β-Si3N4(0001) surface with 6.0 NH2 and 6.0 NH groups per nm², etch step (*N)2SiF2 + HF(g) + HF(g) → (*N)SiF3 + *NH + HF(g) (HF breaking the Si-N back bond, with a second HF as the proton's relay; once the site has reacted with 1 HF; the site also has a dative bond to *NH2), in-plane supercell area: 1.50 nm2 by r²SCAN+rVV10 -> length of the newly formed Si-F bond in the product 1.68 angstrom, length of the newly formed N-H bond in the product 1.01 angstrom
cleavage of the Ga-O bond in Ga(OH)2(H2O)-OSi(OH)3 (a model cluster for Ga silicate) by aqueous HF, explicit solvation by 3 further H2O, 1 mol dm⁻³ etchant, mechanism in which the metal first coordinates the new ligand by r²SCAN-D4/SMD//B3LYP-D4 (remark: this method missed its lab check; includes the metal's uptake of water; the metal may hold too few waters; forms with a further bridge, which can be much lower, were left out) -> Gibbs free energy change from the separated reactants to the product complex at 25 °C -28.5 kJ/mol
SiH3(NiPr2)/In0.5Ga0.5As(110) adsorption system with a bare substrate, intact molecule, surface coverage 0.69 nm^-2 by r²SCAN+rVV10 (remark: this method missed its lab check; the alloy is an ordered stand-in) -> electronic adsorption energy ΔE_ads, exothermic negative -0.83 eV
cubic diamond (carbon), boron–tin defect pair (B_{C}–Sn_{C}), charge 0, spin 1/2, about C3v symmetry, nucleus: C with 4 C at 1.52 to 1.55 Å, 2.21 Å from the atom with the most spin, mean of 3 alike by DD-PBE0 on HSE06 geometries -> A_iso(¹³C) 36.0 MHz, axial component b of the carbon-13 hyperfine tensor (A∥ = a + 2b) 5.32 MHz, atomic spin population (Voronoi partitioning) 0.043 electrons
H interstitial in 3:1:2 (In:Sn:Zn) amorphous In-Sn-Zn oxide, number of atoms: 145, sample index: 6 by DD-PBE0 + transition-state theory with r²SCAN prefactors (remark: a learned potential made the glass; the activation energy is too high, to judge by measurements on In-Ga-Zn oxides) -> activation energy for defect diffusion (charge +1, 100–400 °C) 1.13 eV, log D_0 (base 10, D_0 in cm²/s) from the Arrhenius relation D = D_0 exp(-E_a/kT), q = +1, 100 to 400 °C -1.2
PtSSe (S-Pt-Se from the bottom) on SnS2 bilayer in AbC AbC stacking, site letters run upward, cations lowercase and anions uppercase, layers constrained to equal in-plane lattice constants by optB86b-vdW (remark: not checked against measurements) -> electrostatic potential step Δφ across the slab (vacuum above minus below) 559.2 mV, interlayer shear mode of rigid layers 22.9 1/cm, rigid-layer breathing mode frequency 28.7 1/cm
bulk InAs (F-43m) in which 3.12% of the indium sites are occupied by gallium (impurity density 5.6×10²⁰ cm⁻³), ordered doping with neutral centers, lattice parameters constrained to undoped r2SCAN+rVV10 values, excluding spin-orbit coupling by LAK on r²SCAN geometries (remark: not checked against measurements) -> root-mean-square matrix element for electron scattering by dopants, multiplied by the cell volume, at wavevector transfer 0.90 Å⁻¹ and 1.27 eV from the band edge 73 eV Å³
H interstitial in amorphous In-Ti-O (In:Ti = 5:1), site average by DD-PBE0 + transition-state theory with r²SCAN prefactors (remark: a learned potential made the glass; not checked against measurements; only 5 of 18 sites gave a value) -> log10(k/s⁻¹) for the lowest-barrier M–H → hydroxyl conversion at 100 °C, q = -1 3.1, log10(k/s⁻¹) for the lowest-barrier M–H → hydroxyl conversion at 250 °C, q = -1 6.0, log10(k/s⁻¹) for the lowest-barrier M–H → hydroxyl conversion at 400 °C, q = -1 7.7
adsorbed Al(CH3)BrCl on the Al-terminated ZrAl3(110) slab in the D0₂₃ structure by rev-vdW-DF2 -> zero-point energy change on adsorption (ΔZPE) 0 eV, net adsorbate charge (Bader partitioning of the electron density) -1.07 e, ΔWF on adsorption, 1.47 nm² per adsorbate 0.31 eV, highest adsorbate normal-mode frequency (harmonic approximation) 3006 1/cm
hydroxyl-covered (0001) face of alpha-Al2O3 with 15.3 bridged OH groups/nm², band of the bend of OH bonded to two Al (mixed with the bend of OH bonded to two Al and Zn; the 4th highest in wavenumber of 4 such; one mode per cell) at the reacting site after the step O-SiMe3* + ZnEt2 → O-ZnEt* + SiMe3Et (earlier: SiMe3(NMe2) binds at O-H and loses NMe2 as HNMe2), slab model with a cell area of 1.4 nm² by r²SCAN+rVV10 (remark: not checked against measurements; the product may have lower forms; less sure, as it couples to atoms that were held) -> per-cell infrared absorption intensity for light polarized normal to the surface 0.4 km/mol
OH-terminated anatase TiO2(001) (4.7 terminal OH nm⁻²), surface Ti atom (bonded to 6 O; 1.5 Å below the adsorbate-free surface's top heavy atom) beside reacted SiH2I2 (split into H2ISi (on O) and I (on Ti)), adsorbed at a surface density of 0.78 × 10¹⁴ per cm² by HSE06 ΔSCF on r²SCAN+rVV10 geometries (remark: its lab check passed, but had no case like this; the real surface's full reconstruction is left out; other products may be lower; less sure, as electrons probably drifted into a level that the hole pulls down; less sure for a transition metal in a compound) -> Ti 2p3/2 BE shift from the substrate signal -0.73 eV
an N vacancy near the interface of Al2SiO5 on GaN(0001), 6.2 Å into the GaN from interface 2, the N face, (000-1), of GaN against Al2SiO5, total charge +1, reaction: the N vacancy + H2 → 2 H on its cations by r2SCAN (remark: one path at one site in one model; the H2 is bound to the site; the start was held apart, and is no minimum; a doubtful saddle; no saddle lies above both ends; not checked against measurements) -> forward reaction barrier 0.00 eV